the reaction Rh(cyclo[C(CH2)CHCHCHCH])(chd)* → Rh(chd)* + cyclo[C(CH2)CHCHCHCH]* on Rh(211), chd: 1,3-cyclohexadiene by harmonic transition-state theory on r2SCAN+rVV10//rev-vdW-DF2 (remark: the same calculation in rev-vdW-DF2 missed its lab check on barriers; no saddle, as the path falls straight to the products; the slab's lower magnetic state isn't used) => log10 of the site-normalized backward rate constant in s⁻¹ at unit coverages, 300 °C 4.6
Langmuir–Hinshelwood step SiF* + H* → HF* + Si* on Si-terminated tetragonal WSi2(112) by harmonic transition-state theory on r2SCAN+rVV10//rev-vdW-DF2 (remark: the same calculation in rev-vdW-DF2 missed its lab check on barriers) => log10 of the site-normalized backward rate constant in s⁻¹ at unit coverages, 300 °C 6.2
surface reaction Mo(CH3)I3_ads → MoI3_ads + CH3_ads over Mo(110) by harmonic transition-state theory on r2SCAN+rVV10//rev-vdW-DF2 (remark: the same calculation in rev-vdW-DF2 missed its lab check on barriers; a bond is so stretched that an adsorbate may be little more than its pieces; DFT didn't follow the whole path; the saddle is mainly another motion than the bond's breaking; further bonds break past the saddle) => log10 of the site-normalized backward rate constant in s⁻¹ at unit coverages, 300 °C 2.4
elementary step SiH4(ads) + Cl(ads) → SiH3(ads) + HCl(ads) on C54-TiSi2(111) with Si termination by harmonic transition-state theory on optB88-vdW//rev-vdW-DF2 (remark: the same calculation in rev-vdW-DF2 missed its lab check on barriers) => log10 of the site-normalized backward rate constant in s⁻¹ at unit coverages, 300 °C 9.2